{"formula": "HfCdZn4 intermetallic", "sg": "F-43m", "case": "NSP calculation", "xc": "r2SCAN", "density [g/cm^3]": 9.42, "atomization energy per atom [eV per atom]": 2.23, "Fermi-level density of states [per eV per atom]": 0.391}
{"formula": "CrB-type NbB", "sg": "Cmcm", "measured": "density = 7.5 g/cm³ (theoretical (X-ray) density)", "xc": "r2SCAN", "density [g/cm^3]": 7.54, "energy relative to the most stable decomposition products [meV per atom]": -49, "atomization energy per atom [eV per atom]": 7.14, "Fermi-level density of states [per eV per atom]": 0.23}
{"formula": "GeBrF", "sg": "Pna2_1", "xc": "r2SCAN", "density [g/cm^3]": 3.82, "energy relative to the most stable decomposition products [meV per atom]": 25, "atomization energy per atom [eV per atom]": 3.39}
{"formula": "CsNa3Ga4Sb16 (cesium sodium gallium antimonide)", "sg": "P2_1/m", "xc": "r2SCAN+rVV10", "density [g/cm^3]": 5.33, "energy relative to the most stable decomposition products [meV per atom]": 7, "atomization energy per atom [eV per atom]": 2.78}
{"formula": "Lu2Sc3O7 (lutetium scandium oxide)", "sg": "C2/m", "xc": "r2SCAN", "density [g/cm^3]": 7.17, "energy relative to the most stable decomposition products [meV per atom]": 31, "atomization energy per atom [eV per atom]": 7.11, "Fermi-level density of states [per eV per atom]": 0.10}
{"formula": "AgCoO2 (silver cobalt oxide)", "sg": "R-3m", "xc": "r2SCAN+U", "density [g/cm^3]": 7.99, "energy relative to the most stable decomposition products [meV per atom]": 110}
{"formula": "Sr6TeO6F6", "sg": "R-3", "xc": "r2SCAN", "density [g/cm^3]": 4.67, "atomization energy per atom [eV per atom]": 5.17}
{"formula": "CaSnN2 (calcium tin nitride)", "sg": "Fd-3m", "xc": "r2SCAN", "density [g/cm^3]": 5.95, "atomization energy per atom [eV per atom]": 4.33}
{"formula": "ZnGaAl2", "sg": "R3m", "xc": "r2SCAN+rVV10", "density [g/cm^3]": 4.98, "energy relative to the most stable decomposition products [meV per atom]": 58, "atomization energy per atom [eV per atom]": 2.99, "Fermi-level density of states [per eV per atom]": 0.35}
{"formula": "BaBe8As2P4", "sg": "Immm", "xc": "r2SCAN+rVV10", "density [g/cm^3]": 3.53, "energy relative to the most stable decomposition products [meV per atom]": 28, "atomization energy per atom [eV per atom]": 4.03}
{"formula": "β-Al2TiO5", "sg": "Cmcm", "measured": "density = 3.7 g/cm³", "xc": "r2SCAN", "density [g/cm^3]": 3.72, "energy relative to the most stable decomposition products [meV per atom]": 23, "atomization energy per atom [eV per atom]": 6.55}
{"formula": "ScMg9N2 (scandium magnesium nitride)", "sg": "R3m", "xc": "PBEsol", "density [g/cm^3]": 2.16, "energy relative to the most stable decomposition products [meV per atom]": 32, "Fermi-level density of states [per eV per atom]": 0.27}
{"formula": "RhTa13O34 (rhodium tantalum oxide)", "sg": "P-1", "xc": "r2SCAN+rVV10", "density [g/cm^3]": 8.84, "energy relative to the most stable decomposition products [meV per atom]": 13, "atomization energy per atom [eV per atom]": 7.40}
{"formula": "Hg2TeF5", "sg": "P4_12_12", "xc": "r2SCAN+rVV10", "density [g/cm^3]": 7.13, "energy relative to the most stable decomposition products [meV per atom]": 19, "atomization energy per atom [eV per atom]": 2.78, "Fermi-level density of states [per eV per atom]": 0.05}
{"formula": "chalcopyrite ZnGeAs2", "measured": "density = 5.32 g/cm³ (chalcopyrite)", "xc": "r2SCAN", "density [g/cm^3]": 5.30, "energy relative to the most stable decomposition products [meV per atom]": -61, "atomization energy per atom [eV per atom]": 3.00}
{"formula": "SnBNSe", "sg": "P2_1", "xc": "r2SCAN+rVV10", "density [g/cm^3]": 4.56, "energy relative to the most stable decomposition products [meV per atom]": 44, "atomization energy per atom [eV per atom]": 5.22}